DFT results

We ran HSE06 on a (010)-oriented Sc5MgN6 surface (C2/m) (4.7 Å film) (remark: doubtful: it includes the strain energy of another functional's geometry) and found that its surface formation energy is 3.26 J/m².
We ran MACE-MPA-0 (machine-learned potential) on the (11-20) surface of HfV3C4 (R-3m) (7.5 Å film) and found that its surface formation energy is 2.31 J/m².